Computed values

AgMoSbO6 (space group P-31c) by DFT (r2SCAN) -> antimony electric field gradient (Vzz) 1.67 ×10²¹ V/m², EFG asymmetry (Sb) 0.00, magnitude of e²qQ/h at the Sb site 21.9 MHz, highest ν_NQR(Sb) 6.56 MHz, oxygen electric field gradient (Vzz) 4.77 ×10²¹ V/m², EFG asymmetry (O) 0.95
Cr1 Hg1 I1 O6 (space group P312) by DFT (r2SCAN) -> chromium electric field gradient (Vzz) 1.38 ×10²¹ V/m², EFG asymmetry (Cr) 0.00, magnitude of e²qQ/h at the Cr site 4.99 MHz, highest ν_NQR(Cr) 2.49 MHz, iodine electric field gradient (Vzz) 4.18 ×10²¹ V/m², EFG asymmetry (I) 0.07
Ca1 Ir1 Sb1 (space group Pnma) by DFT (r2SCAN) -> calcium electric field gradient (Vzz) 0.78 ×10²¹ V/m², EFG asymmetry (Ca) 0.13, magnitude of e²qQ/h at the Ca site 0.770 MHz, highest ν_NQR(Ca) 0.165 MHz, antimony electric field gradient (Vzz) 12.4 ×10²¹ V/m², EFG asymmetry (Sb) 0.00
Ni7 Pd1 Pt3 (space group P1) by DFT (r2SCAN) -> palladium electric field gradient (Vzz) -2.40 ×10²¹ V/m², EFG asymmetry (Pd) 0.77, magnitude of e²qQ/h at the Pd site 38.2 MHz, highest ν_NQR(Pd) 10.5 MHz
Ir1 Pd1 Rh1 S4 (space group Imma) by DFT (r2SCAN) -> rhodium electric field gradient (Vzz) -3.76 ×10²¹ V/m², EFG asymmetry (Rh) 0.08
Sc2ZrS3 (space group P63/mmc) by DFT (r2SCAN) -> scandium electric field gradient (Vzz) -0.15 ×10²¹ V/m², EFG asymmetry (Sc) 0.00, magnitude of e²qQ/h at the Sc site 0.819 MHz, highest ν_NQR(Sc) 0.175 MHz, zirconium electric field gradient (Vzz) 2.50 ×10²¹ V/m², EFG asymmetry (Zr) 0.00
B3 O5 Rb1 (space group P2₁2₁2₁) by DFT (r2SCAN) -> rubidium electric field gradient (Vzz) 5.08 ×10²¹ V/m², EFG asymmetry (Rb) 0.49, magnitude of e²qQ/h at the Rb site 16.4 MHz, highest ν_NQR(Rb) 8.51 MHz
Ba3Ti2VO9 (space group C2/m) by r2SCAN+U -> titanium electric field gradient (Vzz) 3.82 ×10²¹ V/m², EFG asymmetry (Ti) 0.04, magnitude of e²qQ/h at the Ti site 22.8 MHz, highest ν_NQR(Ti) 4.88 MHz, vanadium electric field gradient (Vzz) -0.20 ×10²¹ V/m², EFG asymmetry (V) 0.24
Ca2Au3Zn6 (space group P-62m) by DFT (r2SCAN) -> calcium electric field gradient (Vzz) -0.54 ×10²¹ V/m², EFG asymmetry (Ca) 0.00, magnitude of e²qQ/h at the Ca site 0.531 MHz, highest ν_NQR(Ca) 0.114 MHz
Cr1 Rh12 Zn3 (space group P4/mmm) by DFT (r2SCAN) -> chromium electric field gradient (Vzz) -0.44 ×10²¹ V/m², EFG asymmetry (Cr) 0.00, magnitude of e²qQ/h at the Cr site 1.58 MHz, highest ν_NQR(Cr) 0.792 MHz
ScCoGe (space group Pnma) by DFT (r2SCAN) -> scandium electric field gradient (Vzz) -2.10 ×10²¹ V/m², EFG asymmetry (Sc) 0.51, magnitude of e²qQ/h at the Sc site 11.2 MHz, highest ν_NQR(Sc) 2.33 MHz, cobalt electric field gradient (Vzz) -5.37 ×10²¹ V/m², EFG asymmetry (Co) 0.69
Mg4PdAg (space group P4/mmm) by DFT (r2SCAN) -> silver electric field gradient (Vzz) -1.42 ×10²¹ V/m², EFG asymmetry (Ag) 0.00
Cl6 Cu1 Rb1 Rh1 (space group C2) by r2SCAN+U+rVV10 -> rubidium electric field gradient (Vzz) -4.37 ×10²¹ V/m², EFG asymmetry (Rb) 0.04, magnitude of e²qQ/h at the Rb site 14.1 MHz, highest ν_NQR(Rb) 7.05 MHz, copper electric field gradient (Vzz) -19.1 ×10²¹ V/m², EFG asymmetry (Cu) 0.03
Y3PtAl3Sn2 (space group P-62m) by DFT (r2SCAN) -> tin electric field gradient (Vzz) -17.7 ×10²¹ V/m², EFG asymmetry (Sn) 0.00
Ba1 La1 Pt1 (space group P-3m1) by r2SCAN+rVV10 -> barium electric field gradient (Vzz) 5.41 ×10²¹ V/m², EFG asymmetry (Ba) 0.00, magnitude of e²qQ/h at the Ba site 30.8 MHz, highest ν_NQR(Ba) 15.4 MHz, lanthanum electric field gradient (Vzz) 3.74 ×10²¹ V/m², EFG asymmetry (La) 0.00
Ag1 Cu2 F6 (space group P2₁/c) by r2SCAN+U -> silver electric field gradient (Vzz) -16.8 ×10²¹ V/m², EFG asymmetry (Ag) 0.11, copper electric field gradient (Vzz) -21.7 ×10²¹ V/m², EFG asymmetry (Cu) 0.06, magnitude of e²qQ/h at the Cu site 115 MHz, highest ν_NQR(Cu) 57.7 MHz